r²SCAN+rVV10 gives the band of the umbrella of CH3 bonded to O (3 modes per cell) at the reacting site before the step O-Hf(OMe)3* + H2S → O-Hf(OMe)2(SH)* + MeOH (earlier: Hf(OMe)4 monomer binds at O-H and loses OMe as MeOH) on α-cristobalite SiO2(101) with 4.9 single silanols per nm² (1.6 nm² cell) (remark: such values missed their lab check in r2SCAN+rVV10) a harmonic wave number of the lowest-energy mode in the band of 1466 cm-1 and a harmonic wavenumber of the highest mode in the band of 1473 cm-1.